According to transition-state theory on RPBE//r2SCAN+rVV10, the reaction O-H* + O-Zn(OH)* → (O)2Zn* + H2O (condensation; following O-H* + ZnMe2 → O-ZnMe* + CH4 and then O-ZnMe* + H2O → O-Zn(OH)* + CH4; the grafted Zn is bonded to one O and two OH of the surface) on α-Al2O3(0001) bearing 15.3 bridging OH per nm² (hydroxylated) (lateral cell size 1.37 nm²) (remark: not checked against measurements; the products lie above the transition state) has a log10 of the rate constant of crossing the barrier in s⁻¹ (100 °C) of -3.2, a log10 of the rate constant of crossing the barrier in s⁻¹ (200 °C) of -0.1, a log10 of the rate constant of crossing the barrier in s⁻¹ (300 °C) of 1.9 and a log10 of the rate constant of crossing the barrier in s⁻¹ (400 °C) of 3.4.

At the transition-state theory on HSE06-D3(BJ)//r2SCAN+rVV10 level, the etch step (*N)Si(OH)3 + H2O(g) + H2O(g) → *NH + H2O(g) + Si(OH)4(g) (H2O breaking the last Si-N back bond, with a second H2O as the proton's relay; once the site has reacted with 2 H2O) on β-Si3N4(0001) with 6.0 OH and 6.0 NH per nm² (1.50 nm² cell) (remark: r2SCAN+rVV10 missed its lab check on barriers; a higher saddle may lie on the way; the reference surface relaxed to a lower form; the surface is metastable, as it has a lower form) shows a log10 of the rate constant of crossing the barrier in s⁻¹ (from the adsorbed state, 25 °C) of -22.5, a log10 of the rate constant of crossing the barrier in s⁻¹ (from the adsorbed state, 250 °C) of -8.4 and a log10 of the rate constant of crossing the barrier in s⁻¹ (from the adsorbed state, 600 °C) of -1.0.